Fr2SnAt2Cl2 (I4/mmm) was studied in r2SCAN+rVV10 shifted to the HSE06 gap, where its ordinary refractive index at 589 nm equals 2.62 and its refractive index nc at 589 nm equals 2.45.
Within r2SCAN+U, AcCoOsO6 (P312) is found to have an average volume per atom of 13 Å^3/atom.
Rb2RhBr2F4 (I4/mmm) was studied in r²SCAN, where its μ_Rh equals 0.62 Bohr magnetons and its μ_F equals 0.06 Bohr magnetons.
SrY2IrO6 (P2_1/c) was studied in r²SCAN, where its C44 equals 52.4 GPa, its C55 equals 55.3 GPa, its C66 equals 38.8 GPa, its C15 equals 1.8 GPa, its C25 equals -5.9 GPa and its C35 equals 1.9 GPa.
Ag2Zn3 (R-3m) was studied in r²SCAN, where its reflectance (λ = 450 nm) equals 78 %, its reflectance (λ = 550 nm) equals 75 %, its reflectance (λ = 633 nm) equals 79 % and its reflectance (λ = 650 nm) equals 81 %.
KMnHfS3 (Cmcm) was studied in HSE, where its calculated VBM–CBM gap equals 0.0 eV.
C10H16MnO9S (P21) was studied in r2SCAN+rVV10 shifted to the HSE06 gap, where its direct optical absorption onset E_onset at 1 μm⁻¹ equals 5.03 eV, its calculated excess of the optical onset over the energy gap equals 0.62 eV, its direct optical absorption onset E_onset at 10 μm⁻¹ equals 5.15 eV, its coefficient of direct absorption for 589 nm light equals 0.00 per μm and its photovoltaic efficiency limit of a 0.5 μm film from direct optical transitions equals 0.0 %.
Y5Ir4Sn (P4/mmm) was studied in r²SCAN, where its ħω_p equals 3.93 eV, its Fermi velocity vF (rms) equals 6.18 ×10⁵ m/s, its resistivity–mean free path product (ρλ) equals 21.5 ×10⁻¹⁶ Ω m², its ħω_p,min equals 3.56 eV, its Drude plasma energy (maximum over directions) equals 4.10 eV and its ρλ product along the best axis equals 19.8 ×10⁻¹⁶ Ω m².
Sc6P3TeS2 (C2/m) was studied in r²SCAN, where its n(Te 5p) per atom summed over filled states equals 4.6, its band center ε_5p − EF of occupied Te states equals -4.21 eV, its n(S 3p) per atom summed over filled states equals 4.9 and its band center ε_3p − EF of occupied S states equals -4.94 eV.
FrPbF5 (Imma) was studied in r2SCAN with spin–orbit coupling, where its hole-band spin splitting equals 0.00 meV, its coefficient α of the SOC-induced valence-band spin splitting equals 0.00 eV Å, its conduction-band spin splitting equals 0.00 meV and its CB spin-splitting coefficient α equals 0.00 eV Å.
Mn2In2O7 (Fd-3m) was studied in r2SCAN+U, where its C11 equals 389 GPa, its C12 equals 134 GPa and its C44 equals 99.4 GPa.
CaLaIrGe2 (C2/m) was studied in r²SCAN, where its magnitude of CQ(La) equals 12.9 MHz and its highest ν_NQR(La) equals 2.67 MHz.
Cs2RuBr6 (I4/mmm) was studied in r2SCAN+rVV10, where its basal-plane hole effective mass equals 2.2 m0.
SrPd3Ga9 (C2/m) was studied in r²SCAN, where its optical absorption per unit volume of a small spherical particle in water between 400 and 700 nm equals 12 μm²/μm³ and its optical absorption per unit volume of a small spherical particle in water between 700 and 1350 nm equals 3.0 μm²/μm³.
Within r²SCAN, HfZrAu2Ga2 (P-6m2) is found to have an optical absorption per unit volume of a small spherical particle in water between 400 and 700 nm of 11 μm²/μm³ and an optical absorption per unit volume of a small spherical particle in water between 700 and 1350 nm of 3.3 μm²/μm³.
Within r²SCAN, Zr2MnFe3 (P6_3/mmc) is found to have a calculated VBM–CBM gap of 0.0 eV.
Hf3Pd12Au (P4/mmm) was studied in r²SCAN, where its optical absorption per unit volume of a small spherical particle in water between 400 and 700 nm equals 8.8 μm²/μm³ and its optical absorption per unit volume of a small spherical particle in water between 700 and 1350 nm equals 3.9 μm²/μm³.
SrCaZnIn (F-43m) was studied in r²SCAN, where its optical absorption per unit volume of a small spherical particle in water between 400 and 700 nm equals 26 μm²/μm³ and its optical absorption per unit volume of a small spherical particle in water between 700 and 1350 nm equals 8.0 μm²/μm³.
Within r²SCAN, Y5Fe2Cu (I4/mcm) is found to have a DOS at the Fermi level of 0.84 per eV per atom.
SrY2Ag (P4mm) was studied in r²SCAN, where its interband part of Im ε(ω) at a photon energy of 3 eV equals 6.7 and its interband part of Im ε(ω) at a photon energy of 5 eV equals 3.9.
Within r²SCAN, Mg2Au3Bi (P4/mmm) is found to have a ħω_p of 6.91 eV, a Fermi velocity vF (rms) of 10.1 ×10⁵ m/s, a resistivity–mean free path product (ρλ) of 10.8 ×10⁻¹⁶ Ω m², a ħω_p,min of 6.38 eV, a Drude plasma energy (maximum over directions) of 7.16 eV and a ρλ product along the best axis of 10.2 ×10⁻¹⁶ Ω m².
Within r²SCAN, BaAu5Ga2 (Immm) is found to have a DOS at the Fermi level of 0.36 per eV per atom.
Ca3CuGa3 (C2/m) was studied in r²SCAN, where its CIELAB lightness L* equals 81, its a* coordinate in CIELAB color space equals 0.00, its CIELAB yellow-blue coordinate b* equals 6 and its C*ab equals 6.
Li4PaU3S8 (R-3m) was studied in HSE, where its calculated VBM–CBM gap equals 0.0 eV.
Within r2SCAN+rVV10, NaAg2PSe4 (I-42m) is found to have a conduction-band density-of-states effective mass of 0.19 m0, an electron effective density of states (Nc) at 300 K of 2e+18 per cm³, an energy separation to the next conduction band of 1.51 eV, an effective hole mass of 0.55 m0, a hole DOS mass mdh of 0.53 m0 and a 300 K effective density of valence-band states NV of 9.5e+18 per cm³.
Within r2SCAN with spin–orbit coupling, BaSrCl2F2 (P4mm) is found to have a SOC-induced split-off energy of the valence band of 0.16 eV, a hole-band spin splitting of 0.00 meV and a conduction-band spin splitting of 0.00 meV.
SrTc2F11 (I4/mcm) was studied in r²SCAN, where its strontium electric field gradient (Vzz) equals 2.92 ×10²¹ V/m², its Sr-site field-gradient asymmetry parameter equals 0.04, its magnitude of CQ(Sr) equals 21.5 MHz, its highest ν_NQR(Sr) equals 3.59 MHz, its technetium electric field gradient (Vzz) equals -11.7 ×10²¹ V/m² and its Tc-site field-gradient asymmetry parameter equals 0.61.
Within r²SCAN, RuPd3Pt12 (P4/mmm) is found to have a total DOS at the Fermi energy calculated with SOC of 1.49 per eV per atom.
Within r²SCAN, hexagonal Y2Fe17 (P63/mmc) is found to have an yttrium 4d density of states at the Fermi energy per eV per yttrium atom of 0.47 and an iron 3d density of states at the Fermi energy per eV per iron atom of 0.43.
Within r2SCAN+U, CoCrF5 (Immm) is found to have a Curie–Weiss temperature of -66 K.
Sr2GaBiSb (Pmmn) was studied in r2SCAN+rVV10, where its resistivity × MFP, worst axis equals 282 ×10⁻¹⁶ Ω m².
Sr2PdZn3Ge4 (P-4m2) was studied in r²SCAN, where its λ at the reflectance dip equals 510 nm and its reflectance R(λ_dip) equals 43 %.